DFT-r2SCAN run on hexagonal scandium zinc gallium germanide (Sc3ZnGa3Ge2) (space group P-62m, No. 189) finished: number of electrons in occupied 3d states per Sc atom = 2.0, barycentre of the filled part of the Sc 3d band referenced to the Fermi energy = -2.21 eV, number of electrons in occupied 3d states per Zn atom = 9.9, barycentre of the filled part of the Zn 3d band referenced to the Fermi energy = -8.31 eV, number of electrons in occupied 4s states per Ga atom = 1.2, barycentre of the filled part of the Ga 4s band referenced to the Fermi energy = -7.02 eV
r²SCAN+rVV10 run on Ba6PtAs2N (space group P21/c) finished: number of electrons in occupied 5p states per Ba atom = 6.0, barycentre of the filled part of the Ba 5p band referenced to the Fermi energy = -14.15 eV, number of electrons in occupied 5d states per Pt atom = 9.5, barycentre of the filled part of the Pt 5d band referenced to the Fermi energy = -3.14 eV, number of electrons in occupied 4s states per As atom = 1.8, barycentre of the filled part of the As 4s band referenced to the Fermi energy = -10.02 eV
DFT-r2SCAN run on Sc2HfZr4Ti (space group P4/mmm) finished: number of electrons in occupied 3d states per Sc atom = 1.8, barycentre of the filled part of the Sc 3d band referenced to the Fermi energy = -1.23 eV, number of electrons in occupied 5d states per Hf atom = 3.0, barycentre of the filled part of the Hf 5d band referenced to the Fermi energy = -1.33 eV, number of electrons in occupied 4d states per Zr atom = 3.2, barycentre of the filled part of the Zr 4d band referenced to the Fermi energy = -1.28 eV
r²SCAN+rVV10 run on orthorhombic AlAsS4 (space group P222, No. 16) finished: number of electrons in occupied 3p states per Al atom = 1.6, number of electrons in occupied 4s states per As atom = 1.4, centroid of the occupied As 4s PDOS (E_VBM = 0) = -12.54 eV, number of electrons in occupied 4p states per As atom = 2.7, number of electrons in occupied 3p states per S atom = 4.5, centroid of the occupied S 3p PDOS (E_VBM = 0) = -2.24 eV